When MgIn2SiN4 (I-42m, No. 121) is calculated with AFQMC, the cohesive energy is 4.547 eV/atom.
We ran DFT-PBEsol on AgTaO3 (silver tantalate) (C2/m, No. 12) (under biaxial strain of +1.6% in the (010) plane) and found that its lowest optical phonon at the zone centre (negative if imaginary) is 40.11 cm⁻¹, its mean electronic relative permittivity is 5.115 and its long-wavelength refractive index (mean over directions) is 2.262.
When HgI (I4/mmm) is calculated with rVV10, the density is 6.665 g/cm³, the mean distance to the nearest neighbour is 2.819 Å, the lattice constant c is 15.71 Å and the mean distance from the Hg site to its 4 nearest neighbours is 3.088 Å. As measured, HgI (I4/mmm) has a density of 7.7 g/cm³ (tetragonal, 298 K) and a = 4.92, c = 11.6 Å (moschelite).
When CaNi2Sn2O7 (I4/mmm, No. 139) is calculated with DFT-PBEsol (remark: not the ground state), the lowest optical phonon at the zone centre (negative if imaginary) is -131.1 cm⁻¹.
We ran DFT-r2SCAN on Cs2ZrBrCl5 (Cm, No. 8) and found that its mean distance from Cl to its nearest neighbour is 2.476 Å and its mean distance from Br to its nearest neighbour is 2.653 Å.
When A15 Mo3Ge is calculated with DFT-HSE06, the density of states within about 0.4 eV of the Fermi level is 0.420 states/eV per atom.
When CuInSSe (I212121) (-2.25% uniaxial strain along [001], other dimensions held) is calculated with CHGNet 0.3.0 (machine-learned potential) (remark: without LO-TO splitting), the top optical phonon is 238 cm⁻¹.
When SbO (P-3m1, No. 164) is calculated with r2SCAN+D3(BJ), the lowest optical phonon at the zone centre (negative if imaginary) is -233.5 cm⁻¹.
We ran DFT-PBEsol on SrCdF4 (Cmc21, No. 36) and found that its volume is 15.8 Å³ per atom.
We ran DFT-HSE06 on Na3In2GaO6 (C2/m) and found that its calculated smallest direct gap is 3.868 eV.
When CsRb2AsF6 (R3, No. 146) (lattice fixed to that of CsRb2SbF6) is calculated with DFT-PBEsol, the lowest optical phonon at the zone centre (negative if imaginary) is 53.29 cm⁻¹.
We ran DFT-PBEsol on MgHgS2 (P-4m2) (remark: doubtful) and found that its static permittivity is 12.0.